According to r²SCAN, AuBi (10-10) (space group P63/mmc) (slab thickness = 4.0 Å) has a surface energy of 0.31 J/m².
At the MS0 level, Mg2HfZrRh2Ga2 (space group P-4m2) shows a mean atomic volume of 16.7 Å³ per atom.
At the r²SCAN level, a neutral Nb vacancy (VNb) (site 2 of 5) in TaNb14Mo (space group P4/mmm) (32 atoms per supercell) shows a N(E) within ~0.4 eV of E_F of 1.204 states/eV per atom.
According to PBEsol, Cd substituting for Bi (site 2 of 2) in LaScBi2O6 (space group R3) (1 in 6) has a substitution energy of 1.31 eV.
According to HSE06, neutral H at an interstitial site (H_i) in La2ZnGa2 (space group C2/m) (pure-element reservoirs, 30-atom supercell) (remark: doubtful: it includes the strain energy of another functional's geometry) has an E_form of -0.96 eV.
According to PBEsol, a neutral Pb-on-S antisite in PbCd3SSe3 (space group Pmm2) (32-atom cell, from the pure elements) has an E_form of 2.42 eV.
According to LDA, a neutral O vacancy (Vac_O) (next to 1 Mo and 1 Nb) in VNbMo2O10 (space group P4mm) (28 atoms per supercell) has a N(E) within ~0.4 eV of E_F of 0.271 states/eV per atom, a spin polarisation near the Fermi level of 1.24 %, a net spin magnetisation per cell of 0.232 μB and a maximum site-projected spin moment of 0.118 μB.
According to LDA, a neutral S interstitial in Cd4SSe3 (space group Amm2) (32-atom cell, from the pure elements) (remark: doubtful: it includes the strain energy of another functional's geometry) has an E_form of 0.79 eV.